First-principles data

compound & symmetry & method & bulk modulus B0 [GPa] \\
\hline
orthorhombic Gd2W3O12 & Pbcn, No. 60 & DFT-r2SCAN & 34 \\
hexagonal ScAl2B6 & P6/mmm, No. 191 & r²SCAN+rVV10 & 200 \\
monoclinic HoICl2 & C2/m, No. 12 & r²SCAN+D4 & 12 \\
monoclinic Ti4Cd2O & C2/m, No. 12 & DFT-r2SCAN & 115 \\
monoclinic XeTe2O2F10 & P21/c, No. 14 & r²SCAN+rVV10 & 15 \\
cubic Na3AuO & Pm-3m, No. 221 & DFT-r2SCAN & 36 \\
hexagonal Gd2Tl & P63/mmc, No. 194 & DFT-r2SCAN & 54 \\
orthorhombic Y3AsSe2 & Immm, No. 71 & r²SCAN+rVV10 & 85 \\
trigonal Mg2Ga2S5 & P-3m1, No. 164 & r²SCAN+rVV10 & 47 \\
monoclinic Cd2Ge2AsP3 & C2, No. 5 & DFT-r2SCAN & 70 \\
Hg2Cd2ZnTe5 & C2 & r²SCAN+rVV10 & 45 \\
LaZnGa3 & I4mm & DFT-r2SCAN & 77 \\
cubic Co2PdSe4 & Fd-3m, No. 227 & DFT-r2SCAN & 108 \\
cubic Pd3Se4 & Fd-3m, No. 227 & DFT-r2SCAN & 96 \\
orthorhombic Ga5P3Te3 & Pmm2, No. 25 & r²SCAN+rVV10 & 59 \\
monoclinic Zr6P2O & C2/m, No. 12 & DFT (LDA) & 160 \\